Calculated properties

Q: What does r2SCAN give for HfC [Fm-3m] (in shear on (111) along [11-2], other stresses relaxed) (remark: past the first instability in r2SCAN)?
A: The shortest Hf–C bond length at peak stress among bonds present in the unstrained crystal is 2.05 angstrom and the d_max(Hf–C) at peak stress over pairs that are neighbors at zero strain is 2.69 angstrom.